Computed values

Q: What does LAK give for Al on N's site in a stack of monoclinic HfO2(001) between TiN(111) electrodes (at interface 1, in the electrode monolayer next to the oxide, with 6 Ti–defect bonds, 6.3×10¹³ cm⁻²) (remark: one site in one model; the defect moves or rebonds away from this site; not checked against measurements)?
A: The formation energy at the electrode's Fermi level (against fcc Al and N2 molecules) is 6.22 eV.